Computed values

formula	space group	system	measured	theory	remark	result
GdPt3Ge	P4mm	keeping the ScPt3Ge lattice	-	OFR2	-	density of states within about 0.2 eV of the Fermi level 0.428 states/eV per atom; spin polarisation near the Fermi level -7.39 %; largest spin moment on one atom 6.650 μB
ErIrSi3	I4mm	+1.6% axial strain along [001] at fixed cross-section	-	DFT-PBEsol	-	density of states within about 0.2 eV of the Fermi level 1.617 states/eV per atom; spin polarisation near the Fermi level -84.77 %; largest spin moment on one atom 2.465 μB; energy relative to the unstrained cell 3.025 meV/atom; uniaxial stress, positive in tension 3.737 GPa
Au2SnSb2	R-3m	+1.5% biaxial strain in the (0001) plane	-	hybrid DFT (HSE06)	-	density of states within about 0.2 eV of the Fermi level 0.400 states/eV per atom; energy relative to the unstrained cell 1.815 meV/atom; mean in-plane stress, positive in tension 0.772 GPa
HfZrB4	P6/mmm	under biaxial strain of -2% in the (10-10) plane	-	DFT (r2SCAN)	-	density of states within about 0.2 eV of the Fermi level 0.097 states/eV per atom; energy relative to the unstrained cell 16.31 meV/atom; mean in-plane stress, positive in tension -13.48 GPa
Fe3Ni2	P-3m1	keeping the Al3Ni2 lattice	unstrained Fe0.6Ni0.4 (alloy, Fm-3m): ordered moment 2.44 μB (polycrystal, for Fe, 298 K, disordered, neutron scattering)	DFT (r2SCAN)	-	density of states within about 0.2 eV of the Fermi level 0.678 states/eV per atom; spin polarisation near the Fermi level -62.11 %; largest spin moment on one atom 3.166 μB
VRe	P21/m	+4.5% [010]/[100] shear strain	-	DFT (r2SCAN)	-	density of states within about 0.2 eV of the Fermi level 0.545 states/eV per atom; mean Fermi velocity 5.452 10⁵ m/s; energy relative to the unstrained cell 13.24 meV/atom; shear stress 6.805 GPa
Ba3BiAs4	Immm	ε_[001] = +2.25%, uniaxial	-	DFT (r2SCAN)	doubtful	density of states within about 0.2 eV of the Fermi level 0.301 states/eV per atom
CeV2	P6/mmm	on the lattice of LuV2	-	DFT (LDA)	-	density of states within about 0.2 eV of the Fermi level 2.143 states/eV per atom; mean Fermi velocity 2.129 10⁵ m/s; largest spin moment on one atom 0.000 μB
KReBr6	R-3	-3% biaxial (0001) strain at constant perpendicular cell length	-	DFT (LDA)	-	density of states within about 0.2 eV of the Fermi level 0.567 states/eV per atom; spin polarisation near the Fermi level 93.61 %; largest spin moment on one atom 1.423 μB
Ti3Mo2Cu	P4/mmm	-	-	hybrid DFT (HSE06)	-	density of states within about 0.2 eV of the Fermi level 0.749 states/eV per atom; elastic constant C11 230.8 GPa; elastic constant C12 122.2 GPa; elastic constant C13 105.4 GPa; elastic constant C33 227.0 GPa; elastic constant C44 -59.78 GPa
TiFe2In	P4/mmm	-	-	DFT (LDA)	-	density of states within about 0.2 eV of the Fermi level 1.085 states/eV per atom; mean Fermi velocity 1.709 10⁵ m/s; spin polarisation near the Fermi level -68.66 %; largest spin moment on one atom 0.600 μB
CuInSb	I4mm	keeping the AgInSb lattice	-	DFT (r2SCAN)	-	density of states within about 0.2 eV of the Fermi level 0.444 states/eV per atom